Computed values

[r2SCAN+rVV10] SiMe3Cl adsorbed on bare In0.5Ga0.5As(110), coverage 0.69 per nm², intact (remark: the alloy is an ordered stand-in): shortest bond from adsorbate Cl to surface In = 2.84 Å, largest change in Si-Cl bond length on adsorption = 0.051 Å
[r2SCAN+rVV10] WCl5 adsorption complex on OH-covered amorphous InGaZnO4, with 6.9 OH groups/nm², molecular adsorption, coverage 0.86 nm⁻² (remark: one small patch, and a learned potential made the glass; the surface is metastable, as it has a lower form; a bond of the surface opens): shortest bond from adsorbate Cl to surface In = 2.53 Å, shortest bond from adsorbate W to surface O = 1.78 Å, shortest hydrogen bond (O-H···Cl, from the surface's H to the acceptor) = 2.27 Å, largest change in W-Cl bond length on adsorption = 0.291 Å
[r2SCAN+rVV10] MoO2Cl2 adsorbed on fluorinated bixbyite In2O3(111), with 3.4 bridging F per nm², coverage 0.56 per nm², intact (remark: a bond of the surface opens): shortest bond from adsorbate Cl to surface In = 2.65 Å, shortest bond from adsorbate Mo to surface O = 2.40 Å, shortest bond from adsorbate O to surface In = 2.26 Å, shortest bond from adsorbate Mo to surface F = 1.98 Å, largest change in Mo-Cl bond length on adsorption = 0.247 Å, largest change in Mo-O bond length on adsorption = 0.050 Å